Relaxed structures from a DFT study of the aqueous cleavage of the Zn-O bond of Zn(OH)(H2O)2-OSn(OH)3 (a cluster model of an oxide of In, Ga, Zn or Sn, such as IGZO or ITO) by HF; 3 further explicit waters

They can include metastable forms and fragments. Learned potentials proposed many of the starting structures.

An intermediate (1 F, 15 H, 10 O, 1 Sn and 1 Zn atoms, singlet), relaxed in B3LYP-D4 in a continuum of water:
28
pbc="F F F"
O -2.914 -2.816 0.865
Sn -1.198 -1.693 0.9
O -1.029 -1.741 2.945
O -2.273 0.088 0.836
O 0.534 -0.519 0.641
Zn 0.921 1.025 -0.662
O -0.881 2.014 -0.171
O 2.884 0.235 -1.192
O -0.071 -3.365 0.516
F 0.163 0.117 -2.294
O -1.349 -1.594 -1.331
O 1.982 2.041 0.963
O 1.501 2.779 -1.817
H -3.685 -2.238 0.968
H -0.265 -1.214 3.226
H -2.607 0.302 1.721
H -1.349 2.341 -0.955
H 2.836 -0.655 -1.578
H 3.484 0.15 -0.433
H 0.199 -3.767 1.356
H -1.485 1.303 0.235
H 1.897 3.007 0.934
H -2.252 -1.425 -1.643
H -0.745 -0.886 -1.766
H 1.635 1.78 1.831
H 1.303 -1.111 0.66
H 0.744 3.289 -2.147
H 2.017 2.555 -2.608

The products' complex (1 F, 15 H, 10 O, 1 Sn and 1 Zn atoms, singlet), relaxed in B3LYP-D4 in a continuum of water:
28
pbc="F F F"
O 0.963 1.244 -1.135
Sn -1.011 1.455 -0.577
O -0.732 3.409 -0.023
O -0.766 0.785 1.359
O -1.21 -0.448 -1.352
Zn 1.526 -2.03 0.904
O 2.276 -0.959 -0.759
O 1.481 -0.279 1.975
O -3.053 1.594 -0.596
F 2.902 -3.351 0.901
O -0.239 -2.433 -0.037
O 0.609 -2.937 2.71
O -1.205 2.265 -2.779
H 1.482 2.001 -0.824
H -0.914 4.005 -0.765
H -1.066 1.443 2.004
H 1.758 -0.104 -0.93
H 2.186 0.33 1.706
H 0.602 0.199 1.757
H -3.324 2.48 -0.309
H 2.26 -1.459 -1.589
H 0.73 -2.38 3.497
H -0.924 -2.722 0.586
H -0.635 -1.642 -0.55
H 1.02 -3.786 2.938
H -2.141 -0.641 -1.539
H -0.52 1.918 -3.375
H -2.055 2.045 -3.197

The reactants' complex (1 F, 15 H, 10 O, 1 Sn and 1 Zn atoms, singlet), relaxed in B3LYP-D4 in a continuum of water:
28
pbc="F F F"
O -0.058 1.073 1.787
Sn -1.035 1.644 0.047
O 0.713 2.487 -0.664
O -1.792 3.246 1.064
O -0.365 -0.083 -0.991
Zn 1.251 -1.126 -0.451
O 0.058 -2.809 -0.053
O 2.541 -2.348 -1.506
O -2.651 0.318 0.825
F -2.002 -2.012 1.132
O -2.245 2.095 -1.541
O 1.698 -0.765 1.526
O 2.42 0.537 -1.054
H -0.691 0.893 2.499
H 1.018 3.205 -0.089
H -2.357 3.775 0.481
H 0.483 -3.493 0.487
H 2.148 -3.15 -1.887
H 3.032 -1.92 -2.227
H -3.439 0.331 0.258
H -0.78 -2.519 0.451
H 1.482 -1.518 2.099
H -2.377 -0.69 0.948
H -2.034 1.526 -2.296
H 1.008 -0.037 1.742
H -1.109 -0.679 -1.165
H 3.228 0.658 -0.532
H 1.852 1.359 -0.893
